Simulation summary

Within r²SCAN+rVV10 with HSE06 band edges, MoS<sub>2</sub> (0001) [R3m]/LaFeO<sub>3</sub> (110) [Pnma] is found to have a valence-band edge of the film above that of the substrate of 0.43 eV and a conduction-band edge of the film above that of the substrate of -1.82 eV.
SrHg (100) [Pm-3m] on InP (100) [F-43m] was studied in r²SCAN+rVV10 with HSE06 band edges (remark: this method failed a lab check: a barrier's change between two metals on one substrate), where its electron Schottky barrier equals 0.12 eV and its hole Schottky barrier equals 1.26 eV.
BaCu<sub>2</sub>Se<sub>2</sub> (001) [Pnma] covered by RbSmSe<sub>2</sub> (10-14) [R-3m] was studied in r²SCAN+rVV10, where its work of separation W<sub>sep</sub> equals 1.23 J/m^2, its shortest interatomic distance across the interface equals 2.38 Å and its interface dipole (ID) equals -1.68 eV.
W (110) [Im-3m] on CdZnTe<sub>2</sub> (100) [P-4m2] [zincblende (110)] was studied in r²SCAN+rVV10 with HSE06 band edges (remark: this method failed a lab check: a barrier's change between two metals on one substrate), where its electron Schottky barrier equals -0.02 eV and its hole Schottky barrier equals 1.55 eV.
a vertical Cu<sub>2</sub>WS<sub>4</sub>/phosphorene heterostructure of monolayers was studied in r²SCAN+rVV10 with HSE06 band edges, where its conduction-band edge of the top layer above that of the bottom layer equals -0.016 eV.
Within HSE06+SOC, the In<sub>x</sub>Al<sub>1−x</sub>N (x = 0.0625)/Al<sub>x</sub>Ga<sub>1−x</sub>N (x = 0.4375) interface, pseudomorphic on AlN(0001) (remark: this method failed a lab check: barrier for holes) is found to have a valence-band edge of the first layer above that of the second layer of -0.285 eV.
Within r²SCAN+rVV10 with HSE06 band edges, BaO<sub>2</sub> (001) [I4/mmm]/BaSnO<sub>3</sub> (100) [Pm-3m] is found to have a valence-band edge of the film above that of the substrate of 0.69 eV and a conduction-band edge of the film above that of the substrate of 1.97 eV.
BaAgP (10-12) [P6<sub>3</sub>/mmc] covered by LaGa<sub>2</sub> (10-11) [P6/mmm] was studied in r²SCAN+rVV10 (remark: this method failed a lab check: work of separation), where its work of separation W<sub>sep</sub> equals 1.78 J/m^2.
H-terminated diamond (001) contacted by CuAl<sub>2</sub> was studied in r²SCAN, where its interfacial energy γ equals 1.33 J/m^2.
Within r²SCAN+rVV10, Zr(0001) on Al-ended Ti2AlC(0001) (211 MAX structure) is found to have an interface spacing of 2.39 Å.
Within r²SCAN+rVV10, LaAlO<sub>3</sub> (110) [Pm-3m] covered by GaN (110) [F-43m] is found to have a work of separation W<sub>sep</sub> of 2.28 J/m^2, a shortest interatomic distance across the interface of 1.86 Å and an interface dipole (ID) of 0.78 eV.
Within r²SCAN+rVV10 with HSE06 band edges, SiO<sub>2</sub> (110) [I-42d]/ZnO (10-10) [P6<sub>3</sub>mc] is found to have a valence-band edge of the film above that of the substrate of -2.22 eV and a conduction-band edge of the film above that of the substrate of 3.09 eV.